Formula & System & Theory & Remark & Result \\
\hline
a-Ga-Zn-O (cation ratio Ga:Zn = 1:5) & O atom (bonded to 3 Zn; 3.13 Å from the defect) at interstitial H (charge -1; as H on metal; nearest metals Ga at 1.6 Å, Zn at 2.0 Å, Zn at 2.8 Å, Zn at 2.9 Å and Zn at 3.1 Å) & HSE06 on r²SCAN geometries & such values missed their lab check; a learned potential made the glass; usually not the lowest form at this charge; includes a lasting rearrangement of the glass & oxygen-17 quadrupolar coupling C_Q 4.59 MHz \\
aniline adsorbed on a free sheet of graphene & 0.77 intact molecules per nm² & RPBE-D3//r²SCAN+rVV10 & - & E$_{ad}$ (negative values indicate attraction to the surface) -0.51 eV \\
the aqueous equilibrium [Al(H2O)6]³⁺ + C5H7NO4²⁻ ⇌ [Al(C5H8NO4)(OH)(H2O)4]⁺ + H2O & ligand, in any protonation state: L-glutamate & r²SCAN-D4/SMD//B3LYP-D4 with 12 explicit outer waters & the same calculation in ωB97M-V/SMD missed its lab check; the method's mean absolute error on like measurements is 1.9 log units & log10 of the complex formation constant at 25 °C 10.3 \\
amorphous InGaZnO4 & O atom (neighbours Ga at 1.84 Å (which has 4 O), Zn at 1.89 Å (2 O), Zn at 1.98 Å (4 O); 3.25 Å from the defect) at an O vacancy holding one H (charge +1; as H on metal; the missing O was bonded to 1 Ga and 2 Zn; nearest metals Zn at 1.8 Å, Zn at 2.6 Å, Ga at 3.5 Å, Zn at 3.6 Å and Zn at 3.6 Å) & r²SCAN ΔSCF & not checked against measurements; a learned potential made the glass; includes a lasting rearrangement of the glass; without the cell's charged background, about 0.2 eV higher per unit of positive charge & oxygen 1s core-level binding energy minus its mean value in the film without defects 0.74 eV \\
amorphous WO3 with 4.1 OH per nm² (a model of tungsten's native oxide) & reaction O-H* + HfCp2Cl2 → O-Hf(C5H5)2Cl* + HCl (HfCp2Cl2 = dichlorobis(cyclopentadienyl)hafnium), 1.46 nm² cell, gas at 10 Pa & transition-state theory on ωB97M-V//r²SCAN+rVV10 & r2SCAN+rVV10 missed its lab check on sticking probabilities; a lower path may exist; a structure isn't fully relaxed; one patch of a glass that a learned potential made & Arrhenius activation energy of the reaction from the adsorbed state at 250 °C 0.66 eV; log10 of the forward rate constant from the adsorbed state (s⁻¹) at 250 °C 5.4; log10(k$_{rev}$/s⁻¹) at 250 °C 7.4; log10 of the reactive sticking coefficient at 250 °C -3.3 \\
bare Ru(0001) & reaction Ru(cymene)(chd) → C16H21Ru* + H* (by C-H scission; Ru(cymene)(chd) = (1,3-cyclohexadiene)(p-cymene)ruthenium) at a full inhibitor layer of aniline (bound by aniline → C6H6N* + ½ H2; 1.9 per nm²), less one molecule per cell,, 1.57 nm² cell & r²SCAN+rVV10 & not checked against measurements; a higher saddle may lie on the way; crowded by its periodic images & activation barrier relative to the adsorbed state 0.43 eV \\
interstitial hydrogen near the interface between amorphous Al$_{2}$O$_{3}$ and the underlying amorphous In$_{3}$GaZn$_{2}$O$_{8}$ & on the a-Al$_{2}$O$_{3}$ side, 0.2 Å from interface 2, bonds: 1 O at charge +1, 1 Ga at charge -1 & TASK & one site in one model; one charge is only metastable; the H stays a proton, with its electrons on the stack's own atoms; the same calculation in HSE06 missed its lab check & (+1/0) charge transition level above the VBM of amorphous In$_{3}$GaZn$_{2}$O$_{8}$ 3.81 eV \\
conversion of adsorbed CHCCHC and adsorbed oxygen into adsorbed CCHCC and adsorbed OH on Ir(211) & - & r²SCAN+rVV10//rev-vdW-DF2 & the same calculation in rev-vdW-DF2 missed its lab check & activation energy relative to the separately adsorbed reactants 1.78 eV \\
AlN (wurtzite), Ca content 12.5% and Ge content 12.5% of cation sites & zero pressure, one Al$_{36}$Ca$_{6}$Ge$_{6}$N$_{48}$ SQS & r²SCAN+rVV10 & - & mean Z* of Al normal to the c axis 2.58 e; average Born effective charge of Al along the c axis 2.69 e; mean Z* of Ge normal to the c axis 3.05 e; average Born effective charge of Ge along the c axis 3.14 e; mean Z* of Ca normal to the c axis 2.14 e; average Born effective charge of Ca along the c axis 2.17 e \\
GaN (wurtzite), Mg content 8.33% and Hf content 8.33% of cation sites & cell relaxed to zero stress, single Ga$_{40}$Mg$_{4}$Hf$_{4}$N$_{48}$ SQS, all units switched together via the layered hexagonal phase & r²SCAN+rVV10 & - & V$_{TS}$ per cation 22.73 Å³; c/a ratio at the transition state 1.382; computed electronic band gap (at the transition state) 1.8 eV \\
amorphous MoO3 with 4.1 OH per nm² (a model of molybdenum's native oxide) & reaction O-H* + MoOF4 → O-MoF4(OH)*, 1.46 nm² cell, gas at 10 Pa & transition-state theory on r²SCAN+rVV10 & this method missed its lab check on sticking probabilities; an upper limit; from a constrained structure, not a true saddle; one patch of a glass that a learned potential made; the product can fall back, so it assumes a further step that takes 1 s; with estimated vibrations & log10(r$_{net}$ / s⁻¹) per site at 150 °C, competing reactions neglected -11.1; log10(r$_{net}$ / s⁻¹) per site at 250 °C, competing reactions neglected -11.5; log10(r$_{net}$ / s⁻¹) per site at 350 °C, competing reactions neglected -11.7; log10(r$_{net}$ / s⁻¹) per site at 450 °C, competing reactions neglected -11.9 \\
gaseous ZnMe(CH2Ph) & name: (benzyl)(methyl)zinc & PBE0-D3(BJ)//ωB97X-D3(BJ) & not checked against measurements; the ion is at best metastable & EA_adiab -0.11 eV; vertical detachment energy of the anion 0.56 eV \\
HfO$_{2}$(-111) (monoclinic, hydroxylated, 2.3 terminal OH nm⁻² + 2.3 bridging OH nm⁻²) & surface Hf atom (bonded to 6 O, and to O of the adsorbate; 1.9 Å below the adsorbate-free surface's top heavy atom) beside the adsorbed product of the step O-Hf(NEt2)3* + H2O → O-Hf(NEt2)2(OH)* + HNEt2 (earlier: Hf(NEt2)4 binds at O-H and loses NEt2 as HNEt2), adsorbed at an areal density of 0.76/nm² & r²SCAN on r²SCAN+rVV10 geometries & the product may have lower forms & atoms-in-molecules (AIM) charge on Hf in the ground state 2.66 e; q$_{Bader}$(Hf) with the core hole (hole charge included) 2.81 e \\
AlMe2Cl adsorbed on amorphous SiO2 with 2.1 OSiMe3 and 2.1 OH per nm² & coverage 0.69 per nm², intact & rev-vdW-DF2//r²SCAN+rVV10 & not checked against measurements; distant slab atoms move, so it may depend on the cell's size; one small patch, and a learned potential made the glass; counts from the monomer, though the vapour can be largely dimers; the surface is metastable, as it has a lower form & E$_{ad}$ (negative values indicate attraction to the surface) -1.17 eV \\
the gas-phase dissociation Ru(dmae)2⁻ → Ru(dmae) + dmae⁻ & dmae: 2-dimethylaminoethoxo & ωB97M-V//ωB97X-D3(BJ) & not checked against measurements; a ground state's spin is unsure & reaction energy for dissociation at 0 K 3.61 eV \\
bare Co(0001) & surface Co atom (bonded to H and 9 Co; level with the adsorbate-free surface's top heavy atom; one of 3 alike) beside reacted HCl (split into Cl (on Co) and H (on Co)), coverage 1.19 per nm² & RPBE ΔSCF on r²SCAN+rVV10 geometries & other products may be lower; about the mean of a spin-split line & cobalt 2p3/2 core-electron binding energy shift (ΔCEBE) from the same level in the substrate -0.11 eV \\
amorphous In-Ga-Zn oxide (In:Ga:Zn = 2:3:1) & Ga atom (bonded to 5 O; 2.51 Å from the defect) at an O vacancy holding two H (charge +2; as one H on metal and a hydroxyl; the missing O was bonded to 1 In and 2 Ga; nearest metals Ga at 2.0 Å, In at 2.0 Å, Ga at 2.5 Å, Zn at 3.5 Å and Ga at 3.5 Å) & r²SCAN & not checked against measurements; a learned potential made the glass; without the cell's charged background, about 0.2 eV higher per unit of positive charge; with the core hole its sign may differ & initial-state Ga 1s core-level shift (CLS) from the mean Ga binding energy in the defect-free film -0.10 eV; defect-induced initial-state shift in the Ga 1s binding energy of the same atom 0.41 eV \\
the gas-phase dissociation VEtCl3⁺ → VCl3 + C2H5⁺ & - & ωB97M-V//ωB97X-D3(BJ) & not checked against measurements & reaction energy for dissociation at 0 K 0.86 eV \\
AlN (wurtzite), Zn content 4.17% and Ti content 4.17% of cation sites & zero stress, single Al$_{44}$Zn$_{2}$Ti$_{2}$N$_{48}$ SQS, monodomain state & r²SCAN & not checked against measurements & stiffness coefficient C11 389 GPa; stiffness coefficient C12 139 GPa; stiffness coefficient C13 110 GPa; stiffness coefficient C33 361 GPa; stiffness coefficient C44 116 GPa \\
bare Rh(111) & surface Rh atom (bonded to 9 Rh, and to C and S of the adsorbate; 0.2 Å above the adsorbate-free surface's top heavy atom) beside reacted thiophene (rearranged), coverage 1.01 per nm² & RPBE ΔSCF on r²SCAN+rVV10 geometries & its lab check passed, but had no case like this; other products may be lower & binding energy E$_{b}$ of the rhodium 3d5/2 level with respect to the Fermi energy after calibration to one experimental line 307.40 eV; rhodium 3d5/2 core-electron binding energy shift (ΔCEBE) from the same level in the substrate 0.18 eV \\
amorphous multicomponent oxide with In, Ga and Zn cations in a mole ratio of 1:3:6 & O atom (bonded to 1 Ga and 2 Zn; 2.73 Å from the defect) at an O vacancy holding one H (charge -1; as H on metal; the missing O was bonded to 1 Ga and 3 Zn; nearest metals Ga at 1.8 Å, Zn at 1.9 Å, Zn at 2.2 Å, Zn at 2.6 Å and Zn at 3.3 Å) & HSE06 on r²SCAN geometries & such values missed their lab check; a learned potential made the glass; metals trap two of the electrons, and in HSE06 such forms are almost never as stable as charge +1 & oxygen-17 quadrupolar coupling C_Q 4.68 MHz \\
Pt(CH$_{2}$CHCH$_{2}$)$_{2}$(ads) on PtSi(011) (b < a < c setting) with outermost Si layer & - & RPBE//rev-vdW-DF2 & the same calculation in rev-vdW-DF2 missed its lab check & adsorption energy, with more negative values meaning stronger binding -2.41 eV; formation energy (reference species: Pt(s), CH$_{4}$(g), H$_{2}$(g)) 5.37 eV \\
an extra N atom in amorphous Ti42Si8N50 & mean over cells, without zero-point energy & PBEsol on rescaled r²SCAN geometries & not checked against measurements; the glass itself settled at a site, which makes this unsure; a most stable site has a host atom moved to another place, and a lower one may have been missed; a learned potential made the glass & solution energy per atom at the most stable site relative to N$_{2}$ gas -2.22 eV \\
amorphous In-Ga oxide (In:Ga = 1:5) & In atom (neighbours O at 2.09, 2.11, 2.17, 2.18 and 2.24 Å; nearest metal Ga at 3.10 Å; 2.15 Å from the defect) at an O vacancy (charge +1; the missing O was bonded to 1 In and 2 Ga; nearest metals Ga at 1.8 Å, Ga at 2.0 Å, In at 2.1 Å, Ga at 3.6 Å and Ga at 3.6 Å) & HSE06 on r²SCAN geometries & a learned potential made the glass; this form is never the stable one in HSE06 & s-projected atomic spin population (PAW sphere) 0.020 electrons; atomic p spin population (PAW sphere) 0.016 electrons; local d spin magnetization in the PAW sphere 0.008 electrons \\
the reaction Cu(P(CH3)3)* → Cu* + P(CH3)3* on Al-terminated θ-CuAl2(001) precovered with 10.9 Al per nm² & 1.46 nm² cell & harmonic transition-state theory on optB88-vdW//rev-vdW-DF2 & the same calculation in rev-vdW-DF2 missed its lab check on clean surfaces' barriers & log10(k$_{1}$/s⁻¹), forward step, T = 200 °C 5.7; log10(k$_{1}$/s⁻¹), forward step, T = 300 °C 7.0; log10(k$_{1}$/s⁻¹), forward step, T = 400 °C 7.9; log10 of the site-normalized backward rate constant in s⁻¹ at unit coverages, 300 °C 7.6 \\
silicon incorporated substitutionally at one site in the highest atomic plane of the stepped molybdenum (321) surface & - & rev-vdW-DF2 & - & height of the silicon atom over the uppermost atoms of the pristine surface -0.02 Å; distance of Si from the ideal lattice position 0.03 Å; d$_{min}$(Si–Mo) 2.59 Å; partial charge on Si from Bader analysis -0.47 e; maximum host-atom displacement 0.09 Å \\
otherwise H-terminated Si(110) & reaction Si2H6(g) → Si2H5* + H* (dissociative adsorption) at two bonded surface atoms (bare Ge and bare Ge), in-plane supercell area 1.25 nm² & r²SCAN+rVV10 & - & r(Si-Ge), bond formed, in the product geometry 2.40 Å; r(H-Ge), bond formed, in the product geometry 1.54 Å \\
N on O's site in amorphous Ga-Zn oxide (Ga:Zn = 1:2) & at an O site originally bonded to Zn at 1.96 Å, Zn at 1.97 Å, Zn at 1.99 Å, Zn at 2.00 Å & HSE & a learned potential made the glass; not checked against measurements, and a related check on crystals missed; one site in one model & reaction energy E$_{r}$ for occupying the vacant O site from ½N$_{2}$ (charge state going from 0 to -1, electron chemical potential at the CBM, negative if downhill) 0.09 eV; reaction energy E$_{r}$ for occupying the vacant O site from ½N$_{2}$ (charge state going from +2 to -1, electron chemical potential at the CBM, negative if downhill) -0.80 eV \\
amorphous multicomponent oxide with In, Ga and Zn cations in a mole ratio of 4:1:1 & In atom (with a share of the trapped electrons; neighbours O at 2.09, 2.18, 2.23 and 2.49 Å; nearest metal Zn at 3.06 Å; 1.69 Å from the defect) at an O vacancy (charge 0; the missing O was bonded to 3 In and 1 Zn; nearest metals In at 1.7 Å, In at 2.1 Å, Zn at 2.3 Å, In at 2.4 Å and Zn at 3.3 Å) & LAK on r²SCAN geometries & such values missed their lab check, which had only other elements; a learned potential made the glass; it may ionize in a larger cell & nuclear quadrupole interaction constant C_Q(¹¹⁵In) 169 MHz; quadrupole asymmetry parameter η 0.65 \\
the transition state of the gas-phase protolysis Pt(MeCp)(CH3)3 + HCl → Pt(MeCp)(CH3)2Cl + CH4 & singlet path, step 1 of 2 & ωB97X-D3(BJ) & - & scissile Pt–C bond distance 2.28 Å; Mayer bond order of the reaction's scissile Pt–C bond 0.54; scissile H–Cl bond distance 1.88 Å; Mayer bond order of the reaction's scissile H–Cl bond 0.34; Pt-Cl bond distance (bond that forms during the reaction) 3.35 Å; Mayer bond index of the Pt-Cl bond that the reaction creates 0.16 \\
gaseous YBr2 & - & ωB97M-V//PBE0-D3(BJ) & - & ground-state multiplicity 2 \\
Si–O bond cleavage in Si(OH)$_{2}$F-OSiH$_{3}$ (a cluster model of SiO$_{2}$) by aqueous F⁻ in the presence of NH$_{4}$⁺ & associative route in 1 M pre-associated etchant with 3 extra explicit solvent waters & LC-ωPBE-D3(BJ)/SMD//B3LYP-D4 & this method missed its lab check & activation free energy at 25 °C (largest rise from the reactants or any earlier minimum) 71.9 kJ mol⁻¹; log10 of the per-bond transition state theory rate in s⁻¹ at 25 °C with 1 M preformed etchant complex 0.2 \\